Calculated properties

Crystal & System & Theory & d(B–Ge) at the TS (bond formed) [Å] & d(C–Ge) at the TS (bond formed) [Å] & R(B-C) in the transition-state geometry, bond broken [Å] & Minimum possible magnitude of the imaginary frequency at the saddle point [cm-1] \\
\hline
otherwise H-covered Ge(110) & reaction B(CH3)3(g) → B(CH3)2* + CH3* (dissociative adsorption) at two bonded surface atoms (bare Ge and bare Ge), 1.36 nm² cell & r2SCAN+rVV10 & 2.38 & 2.16 & 1.98 & 293 \\